DFT results

LAK on r2SCAN geometries run on amorphous InGaZnO4 with a low mass density of 5.24 g cm⁻³, O atom (bonded to 1 In, 1 Ga and 1 Zn; 3.79 Å from the defect) at an O vacancy holding one H (charge -1; as H on metal; the missing O was bonded to 2 In and 2 Zn; nearest metals Zn at 2.1 Å, In at 2.2 Å, In at 2.3 Å, Zn at 2.3 Å and Ga at 3.4 Å) (remark: such values missed their lab check; a learned potential made the glass; it may ionize in a larger cell; metals trap two of the electrons, and in HSE06 such forms are almost never as stable as charge +1) finished: quadrupole coupling C_Q of ¹⁷O = 4.42 MHz
PBEsol on r2SCAN+rVV10 geometries run on isolated slab with 4 metal-atom layers built from bulk P42/nmc Hf0.5Zr0.5O2 in the (001) orientation, indexed on a 3.6 × 3.6 × 5.2 Å cell, Hf and Zr in alternate planes, in-plane lattice relaxed, with areas as cut, bare (remark: not checked against measurements; the film left that phase as it relaxed, and what it became depends on the search) finished: excess energy per surface area (mean of both faces, relative to the crystal) = 0.879 J/m², energy relative to the bulk monoclinic (P21/c) phase = 458.3 meV per cation, magnitude of the difference between its faces' vacuum levels = 0.00 eV
r2SCAN on HSE06 geometries run on α-quartz SiO2 in P3221, Hf on Si's site next to interstitial O, charge -1, spin 1/2, about C1 symmetry, nucleus: O with 2 Si at 1.59 to 1.61 Å, 2.61 Å from the atom with the most spin (remark: in a test radical the isotropic part was over 25% off the all-electron value) finished: isotropic ¹⁷O hyperfine coupling a = -14.1 MHz, axial ¹⁷O hyperfine coupling b (A∥ = a + 2b) = -3.38 MHz
r2SCAN+rVV10 run on a shorted capacitor of tetragonal (P4mm) BaTiO3 (001) between Pt(001) electrodes, 25 cation planes thick, ending in TiO2, fcc Pt strained to fit the film, abrupt single-domain model, planes counted from the interface that the polarization points away from (remark: not checked against measurements) finished: density of states at the Fermi level in cation plane 13 = 0.0021 per eV per cation, density of states at the Fermi level in cation plane 14 = 6.9e-05 per eV per cation, density of states at the Fermi level in cation plane 15 = 0.0083 per eV per cation, density of states at the Fermi level in cation plane 16 = 0.00022 per eV per cation, density of states at the Fermi level in cation plane 17 = 0.025 per eV per cation, density of states at the Fermi level in cation plane 18 = 0.00056 per eV per cation
optB88-vdW//rev-vdW-DF2 run on reaction cyclo[CH2CH2CH2CH2CHCH]* → cyclo[CH2CH2CH2CHCHCH]* + H* on Si-terminated Mo3Si(110) (remark: the same calculation in rev-vdW-DF2 missed its lab check) finished: activation barrier from the adsorbed reactant = 0.60 eV, energy of the transition state relative to the gas-phase reactant = -0.11 eV
rev-vdW-DF2 run on reaction CH3CCH2(a) → CH3CCH(a) + H(a) on Al-terminated γ-TiAl(110) (remark: not checked against measurements) finished: reaction energy (each species adsorbed separately) = -0.74 eV
ωB97M-V//ωB97X-D3(BJ) run on gas-phase dissociation SiMe2(SMe)⁺ → SiMe(SMe)⁺ + CH3 (remark: not checked against measurements) finished: dissociation energy at 0 K = 4.12 eV
B2GP-PLYP-D3(BJ)//ωB97X-D3(BJ) run on gas-phase ion-pair formation e⁻ + Ru(Me-amd) → Ru⁺ + Me-amd⁻ + e⁻, Me-amd: N,N'-dimethylacetamidinato (remark: not checked against measurements; a ground state's spin is unsure; an atom's spin-orbit lowering may be too small) finished: thermochemical threshold energy at 0 K = 8.34 eV
r²SCAN run on CsCl-type RuAl(110) under a thin melt-quenched TiN layer, layer of 44 atoms per nm², mean of 2 samples, 101 Å² surface cell (remark: not checked against measurements; a learned potential made the layer; so thin a layer can crystallize, which makes the result depend on the cell) finished: fraction of reflected electrons that keep their in-plane wavevector = 0.59, fraction of electrons reflected into another band = 0.34
r2SCAN ΔSCF on r2SCAN+rVV10 geometries run on clean (001) face of HfO2 in the monoclinic phase, surface O atom (bonded to H and 2 Hf; donating an H bond to O; level with the adsorbate-free surface's top heavy atom) beside reacted acetylacetone (enol) (split into C5H7O2 (on Hf) and H (on O)), θ = 0.95 nm⁻² (remark: its lab check passed, but had no case like this; the surface is metastable, as it has a lower form; other products may be lower) finished: core-level O 1s binding energy (from the vacuum level of the adsorbate-free surface, calibrated to one measured line) = 537.40 eV, core-level O 1s binding-energy shift (relative to the substrate's own line) = 1.35 eV, initial-state part of the O 1s shift (relative to the substrate's own line) = 0.47 eV, final-state (screening) part of the O 1s shift (relative to the substrate's own line) = 0.88 eV
r2SCAN + harmonic transition-state theory run on MoN in Pnma, H migration by the interstitial mechanism, no tunneling, in the fastest direction, along [010] (remark: not checked against measurements; most of the impurity would be trapped at vacancies, so a measured diffusivity would be lower) finished: log10 of the diffusivity in m²/s (100 °C) = -13.5, log10 of the diffusivity in m²/s (400 °C) = -10.1, log10 of the diffusivity in m²/s (800 °C) = -8.6, activation energy of diffusion (Arrhenius slope at 400 °C) = 0.55 eV, log10 of the diffusion prefactor D0 in m²/s (400 °C) = -5.9
r²SCAN run on an O dangling bond (backed by one Si) near the interface of SiO2 on Si0.75Ge0.25(110) strained to Si, 5.8 Å into the amorphous SiO2 from interface 1, Fermi level at the VBM of Si0.75Ge0.25, against H2 molecules (remark: one site in one model; not checked against measurements) finished: formation energy from the H-passivated site (charge -1) = 2.16 eV